First-principles data

crystal & case & method & remark & ordinary weak-field Hall coefficient at 295 K (negative if electron-like) [×10⁻¹⁰ m³/C] \\
\hline
A15 V3Co & r²SCAN geometry & HSE06 + Boltzmann transport with a constant mean free path & the same calculation in r2SCAN missed its lab check & 3.04 \\